DFT results

With PBEsol on HSE06 geometries, we obtain for interstitial F in InGaZnO4 (space group P2/m) (Ga and Zn ordered in rows, charge 0, spin 1/2, about Cs symmetry, nucleus: Ga with 5 O at 1.94 to 2.11 Å and 1 F at 2.03 Å, 4.26 Å from the atom with the most spin) (remark: the isotropic part lacks core polarization) a gallium-69 contact hyperfine constant of -7.61 MHz and a dipolar hyperfine coupling T(⁶⁹Ga) (A∥ = A_iso + 2T) of 0.61 MHz.
Calculations on Zn substituting for Ga (Zn_Ga) in beta-gallia (charge +1, spin 1, on the Ga site with 4 O at a mean 1.84 Å, about Cs symmetry, nucleus: Ga with 4 O at 1.82 to 1.87 Å, 3.22 Å from the atom with the most spin, mean of 2 alike) with PBEsol on HSE06 geometries (remark: the isotropic part lacks core polarization) yield a gallium-69 contact hyperfine constant of -14.4 MHz and a dipolar hyperfine coupling T(⁶⁹Ga) (A∥ = A_iso + 2T) of 0.40 MHz.
Calculations on Na substituting for Ga (Na_Ga) in wurtzite gallium mononitride (charge -1, spin 1/2, about Cs symmetry, nucleus: Ga with 4 N at 1.93 to 1.94 Å, 1.94 Å from the atom with the most spin, mean of 2 alike) with r²SCAN on HSE06 geometries (remark: the isotropic part lacks core polarization; in a test radical the isotropic part was over 25% off the all-electron value) yield a gallium-69 contact hyperfine constant of -95.3 MHz and a dipolar hyperfine coupling T(⁶⁹Ga) (A∥ = A_iso + 2T) of 1.27 MHz.
With HSE06 hybrid DFT, we obtain for F substituting for As (F_As) in cubic gallium monoarsenide (charge +1, spin 1/2, about Cs symmetry, nucleus: Ga with 4 As at 2.45 to 2.46 Å, 4.04 Å from the atom with the most spin, mean of 2 alike) (remark: this charge is never the stable one; the isotropic part lacks core polarization) a gallium-69 contact hyperfine constant of 97.1 MHz and a dipolar hyperfine coupling T(⁶⁹Ga) (A∥ = A_iso + 2T) of 5.69 MHz.
With HSE06 hybrid DFT, we obtain for a pair made of a P-site vacancy and a Ga-site vacancy (V_P–V_Ga) in cubic gallium monophosphide (charge +1, spin 1/2, about Cs symmetry, nucleus: Ga with 4 P at 2.34 to 2.41 Å, 5.77 Å from the atom with the most spin, mean of 2 alike) (remark: the isotropic part lacks core polarization) a gallium-69 contact hyperfine constant of 40.3 MHz and a dipolar hyperfine coupling T(⁶⁹Ga) (A∥ = A_iso + 2T) of 5.05 MHz.